Simulation summary

Q: What does rev-vdW-DF2 give for HI adsorbed at Ru(0001) with 1.9 nm⁻² of pre-adsorbed chd (1.59 nm² cell, chd: 1,3-cyclohexadiene)?
A: The shortest I-Ru distance (adsorbate I, surface Ru) is 2.71 angstrom and the internal I-H bond length of the adsorbate is 1.78 angstrom.

Q: What does r2SCAN give for interstitial hydrogen in Ta₅N₆ in P6₃/mcm (hydrogen in its most stable position, adjacent to 1 N, with off-site displacement of host N) (remark: the real crystal is probably full of vacancies, unlike this ideal one)?
A: The H LVM energy (lowest of 3 modes, fixed host) is 135 meV, the ħω_2 of H in the frozen host (ω1 ≤ ω2 ≤ ω3) is 137 meV and the vibrational quantum hν of H in a rigid host (stiffest of three modes) is 405 meV.

Q: What does r2SCAN give for β-Ga₂O₃:Ta (C2/m, [Ta] = 9.5×10²⁰ cm⁻³, on 2.5% of Ga sites) (dopants: neutral and periodic, site neighbors: 6 O, lattice: undoped r2SCAN, site symmetry: m, SOC: off) (remark: the same calculation in HSE06 missed its lab check)?
A: The computed doping-induced change in the separation of the host-like conduction and valence band edges is 0.050 eV.

Q: What does harmonic transition-state theory on RPBE//rev-vdW-DF2 give for the reaction Co(iPr-amd)2* → Co(iPr-amd)* + iPr-amd* on Co/Si-terminated CoSi2(110) (iPr-amd: N,N'-diisopropylacetamidinate) (remark: the surface itself rearranges; may be bound too weakly, as this method favours another spin; DFT didn't follow the whole path; further bonds break past the saddle; the reactant is unbound in this method, so this means little)?
A: The log10 of the forward rate coefficient in s⁻¹ at 200 °C is 8.2, the log10 of the forward rate coefficient in s⁻¹ at 300 °C is 9.0 and the log10 of the forward rate coefficient in s⁻¹ at 400 °C is 9.6.

Task: estimate the r2SCAN result for Sn at the coincidence interface of Mo(110) with Si-terminated 3C-SiC(111) (most stable site, one solute atom per 0.84 nm², matched at 6:5 surface cells, rotated by 19.5°, SiC strained by 2.3% and 0.2%) (remark: an idealized interface, with no sites tried inside the SiC).
Answer: nearest Mo neighbor distance of the Sn solute 2.73 angstrom, q_Bader of the Sn solute -0.24 e, μ_Hirshfeld(Sn solute) 0.00 μB and Voronoi volume of the Sn solute 16.9 Å^3

Task: estimate the HSE06+D3(BJ)//r²SCAN+rVV10 result for a 4-atom Pt cluster on hydroxylated monoclinic HfO2(-111), with 2.3 terminal OH and 2.3 bridging OH per nm² (lowest form found, unreacted with the surface) (remark: the same calculation in r2SCAN+rVV10 missed its lab check; rests on an intact structure that is metastable against reacting with the surface).
Answer: ΔE of fission into supported clusters of size 2 and 2 2.96 eV

Task: estimate the r²SCAN on HSE06 geometries result for an aluminum monovacancy complexed with a gallium substitutional on aluminum in alpha-Al₂O₃ (charge -2, spin 1/2, about C1 symmetry, nucleus: Al with 6 O at 1.86 to 1.94 Å, 1.89 Å from the atom with the most spin).
Answer: ²⁷Al nuclear quadrupole coupling constant (NQCC) -3.10 MHz and spin density integrated over the atom's Voronoi cell -0.005 electrons

Task: estimate the HSE06 (relaxed in HSE06) result for oxygen vacancy (V_O) in amorphous indium zinc oxide with In:Zn = 1:2 (remark: a learned potential made the glass; not checked against measurements).
Answer: spread (σ) between samples of the long-range migration energy barrier from the most stable site, charge +2 0.15 eV

Task: estimate the PBEsol with spin-orbit coupling result for an α-In2Se3-type monolayer of Al2S2Se (S-Al-Se-Al-S from the bottom) (relaxed from a polar start, fourfold metal below and sixfold above) (remark: not checked against measurements; another form is lower than the polar one).
Answer: zone-center VBM energy with the top-side vacuum level set to zero -6.475 eV and energy of the conduction band bottom at M with the top-side vacuum level set to zero -5.264 eV

Task: estimate the transition-state theory on ωB97M-V//r²SCAN+rVV10 result for the reaction AsH3(g) → AsH2* + H* (dissociative adsorption; AsH2 goes to the Ga atom and H to the As atom) at two bonded surface atoms (bare Ga and bare As) on clean In₀.₅Ga₀.₅As (110) facet (1.46 nm² simulation cell) (remark: r2SCAN+rVV10 missed its lab check on barriers; one random arrangement of the alloy).
Answer: log10(rate/s⁻¹) per free site from the gas at 1 Torr, 400 °C -3.6, log10(rate/s⁻¹) per free site from the gas at 1 Torr, 550 °C -2.3, log10(rate/s⁻¹) per free site from the gas at 1 Torr, 700 °C -1.4, log₁₀ of the first-order rate constant for reaction from the adsorbed state, in s⁻¹, at 400 °C 2.1, log₁₀ of the first-order rate constant for reaction from the adsorbed state, in s⁻¹, at 550 °C 4.0 and log₁₀ of the first-order rate constant for reaction from the adsorbed state, in s⁻¹, at 700 °C 5.3

Q: What does PBE0-D3(BJ) on r²SCAN+rVV10 geometries give for the reaction Se-Se + HF → Se-F + H-Se of one molecule with one Se-Se bond in amorphous As2Se3 (at one 2.33 Å bond picked as typical, with the attacked Se bonded to 1 Se and 1 As, and the leaving Se to 1 Se and 1 As at an angle of 103° to the bond) (remark: a learned potential made the glass)?
A: The computed band gap at Γ of the host cell before the molecule is added is 2.40 eV, the computed Eg(Γ) of the cell in the reactant complex is 2.39 eV and the computed supercell band gap at Γ in the product state is 2.44 eV.

Task: estimate the HSE06 at r²SCAN's lattice result for a phosphorus substitutional on silicon complexed with a chlorine substitutional on carbon in 4H-SiC (4H polytype, charge +2, Cs symmetry, local vibrational mode: the 2nd highest of 3, mostly of atoms other than the defect's P, in a phonon gap) (remark: its lab check passed, but had no case like this).
Answer: harmonic frequency ω 683 cm⁻¹

Task: estimate the TASK on r²SCAN+rVV10 geometries result for hexagonal 2H-MoSe₂ (P63/mmc) with Se sites 2.08% occupied by Sb (6.7×10²⁰ dopants/cm³) (non-SOC calculation, bulk layered phase, ordered array of charge-neutral dopants, undoped lattice constants from r2SCAN+rVV10) (remark: the same calculation in HSE06 missed its lab check).
Answer: optical effective mass of the undoped host at the same hole concentration in the rigid-band approximation 0.949 m₀ and unscreened plasma energy of the undoped host in the rigid-band approximation at the same hole concentration 0.989 eV

Task: estimate the HISS result for Y on Ge's site in alpha-quartz GeO2 in P3121 (net spin 2 μB at charge +1 and 1 μB at charge 0) (remark: it has rearranged away from the named sites; the same atoms are lower as another defect; the spin is unsure; this method missed its lab check).
Answer: transition level ε(1+/0) measured from the VBM 1.87 eV and transition level ε(1+/0) measured down from the CBM 5.05 eV

Q: What does RPBE ΔSCF on r²SCAN+rVV10 geometries give for a Co atom (in C5H5Co; bonded to 5 C, and to 3 Co of the surface) of the adsorbed product of the step Co(C5H5)(CO)* → Co(C5H5)* + CO* (earlier: CoCp(CO)2 dissociates at its bond to CO) on uncovered (0001) face of cobalt (areal coverage of 1.19 per square nanometer) (remark: its lab check passed, but had no case like this; its calibration, in a metal, may not carry over; the product may have lower forms; about the mean of a spin-split line; less sure for a transition metal in a compound)?
A: The Co 2p3/2 core-level binding energy relative to EF (calibrated against one experimental peak) is 778.25 eV.

Task: estimate the r²SCAN+rVV10 result for perovskite SrTiO3 with 4 Na for Sr and 4 Nb for Ti in 8 formula units (one quasi-random cell, stress-free, space group P1) (remark: not checked against measurements).
Answer: computed Eg 2.32 eV